First-principles data

When tetragonal Ca-Ga compound CaGa4 (I4/mmm) is calculated with DFT-r2SCAN, the density of states within about 0.2 eV of the Fermi energy is 0.179 states/eV per atom, the free-carrier plasma energy averaged over all directions is 5.057 eV, the Drude ħω_p (ab-plane component) is 5.851 eV, the free-carrier plasma energy in the c direction is 2.873 eV, the directionally averaged resistivity–mean free path product is 21.54 10⁻¹⁶ Ω m² and the ρλ perpendicular to the c-axis is 16.54 10⁻¹⁶ Ω m². We ran HISS+SOC on tetragonal Au-Ag-Ga compound Au5AgGa (P4/mmm) (remark: doubtful) and found that its density of states within about 0.2 eV of the Fermi energy is 0.244 states/eV per atom. We ran DFT-HSE06 on trigonal tantalum chromium carbide TaCrC (P3m1) and found that its density of states within about 0.2 eV of the Fermi energy is 0.292 states/eV per atom, its average Fermi velocity is 5.485 10⁵ m/s, its Hill-averaged shear modulus GH is 152.8 GPa, its Young's modulus E in the Hill approximation is 386.0 GPa, its C11 is 539.3 GPa and its C12 is 136.6 GPa. When orthorhombic zinc gallium silicide Zn4GaSi (Pmmm) (constrained to the Zn4GaAl lattice) is calculated with DFT-PBEsol, the density of states within about 0.2 eV of the Fermi energy is 0.320 states/eV per atom, the free-carrier plasma energy averaged over all directions is 10.27 eV and the directionally averaged resistivity–mean free path product is 6.662 10⁻¹⁶ Ω m². We ran r²SCAN+rVV10 on cubic palladium copper antimonide PdCu4Sb (F-43m) (pressure: 12 GPa) and found that its density of states within about 0.2 eV of the Fermi energy is 0.362 states/eV per atom. When hexagonal Zr-Os-Ga compound ZrOsGa (P-62m) is calculated with BEEF-vdW, the density of states within about 0.2 eV of the Fermi energy is 0.254 states/eV per atom. When tetragonal Nb-Cu compound NbCu2 (I4/mmm) is calculated with vdW-DF, the density of states within about 0.2 eV of the Fermi energy is 0.824 states/eV per atom. When cubic Ti-Zn-Ga compound Ti6ZnGa (Pm-3) is calculated with DFT-PBEsol, the density of states within about 0.2 eV of the Fermi energy is 0.781 states/eV per atom, the Hill-averaged shear modulus GH is 74.99 GPa, the Young's modulus E in the Hill approximation is 187.4 GPa, the C11 is 243.5 GPa, the C12 is 65.31 GPa and the C44 is 66.81 GPa. We ran mTASK on hexagonal molybdenum monophosphide ((11-20) in-plane biaxial strain of +1.5%) and found that its density of states within about 0.2 eV of the Fermi energy is 0.346 states/eV per atom and its average Fermi velocity is 6.863 10⁵ m/s. When rhombohedral gold ruthenium bromide Au2RuBr6 (R-3) (constrained to the Ag2RuBr6 lattice) is calculated with TM, the density of states within about 0.2 eV of the Fermi energy is 0.929 states/eV per atom, the spin polarization around the Fermi energy is -27.88 % and the highest spin magnetic moment among all atomic sites is 0.634 μ_B. When hexagonal lithium copper germanide LiCu6Ge (P-6m2) is calculated with r²SCAN-L, the density of states within about 0.2 eV of the Fermi energy is 0.276 states/eV per atom. When BaCu2 (P6/mmm) is calculated with optB88-vdW, the density of states within about 0.2 eV of the Fermi energy is 0.421 states/eV per atom and the average Fermi velocity is 5.301 10⁵ m/s. We ran LDA (VWN) on cubic lanthanum gold antimonide LaAu4Sb (F-43m) (remark: doubtful: the average over energy may be far from the value at the Fermi level itself, and can even change the other way) and found that its density of states within about 0.2 eV of the Fermi energy is 0.284 states/eV per atom. We ran r²SCAN+rVV10 on SnCd4Se4Te (R3m) (on the lattice of SnGe4Se4Te) and found that its density of states within about 0.2 eV of the Fermi energy is 0.130 states/eV per atom. When V4ZnAlC2 (P-6m2) is calculated with optB86b-vdW, the density of states within about 0.2 eV of the Fermi energy is 0.596 states/eV per atom. When tetragonal zirconium titanium silver nitride ZrTi2AgN (P4/mmm) (+1% [110] uniaxial strain) is calculated with r²SCAN+D3(BJ)+SOC, the density of states within about 0.2 eV of the Fermi energy is 0.784 states/eV per atom, the energy relative to the unstrained structure is 1.080 meV atom⁻¹ and the uniaxial stress (tension positive) is 2.400 GPa. When rock-salt indium monoarsenide (uniaxially strained by -4.5% along [110], zero transverse strain) is calculated with DFT (LDA), the density of states within about 0.2 eV of the Fermi energy is 0.541 states/eV per atom and the average Fermi velocity is 8.636 10⁵ m/s. When monoclinic Ca-Ni-Zn-Al compound CaNi3ZnAl (P2/m) is calculated with vdW-DF, the density of states within about 0.2 eV of the Fermi energy is 0.571 states/eV per atom. When hexagonal lanthanum indium copper silicide La2InCuSi2 (P-6m2) is calculated with DFT-r2SCAN, the density of states within about 0.2 eV of the Fermi energy is 0.559 states/eV per atom, the free-carrier plasma energy averaged over all directions is 3.169 eV, the Drude ħω_p (ab-plane component) is 3.808 eV, the directionally averaged resistivity–mean free path product is 21.44 10⁻¹⁶ Ω m² and the ρλ perpendicular to the c-axis is 15.29 10⁻¹⁶ Ω m². We ran MS-PBEl on HfWGe2Si2 (P4mm) (on the lattice of NbWGe2Si2) and found that its density of states within about 0.2 eV of the Fermi energy is 0.283 states/eV per atom. We ran r²SCAN+rVV10 on monoclinic vanadium nickel silicide VNiSi (C2/m) and found that its density of states within about 0.2 eV of the Fermi energy is 0.690 states/eV per atom. We ran r²SCAN+SOC on Nb6IrAl (Pm-3) (on the lattice of W6IrAl) and found that its density of states within about 0.2 eV of the Fermi energy is 0.780 states/eV per atom. When CuO2 (Immm) is calculated with DFT-HSE06, the density of states within about 0.2 eV of the Fermi energy is 0.209 states/eV per atom, the spin polarization around the Fermi energy is -100 % and the highest spin magnetic moment among all atomic sites is 0.334 μ_B. We ran optB88-vdW on monoclinic Au-Al compound Au2Al (C2/m) and found that its density of states within about 0.2 eV of the Fermi energy is 0.250 states/eV per atom.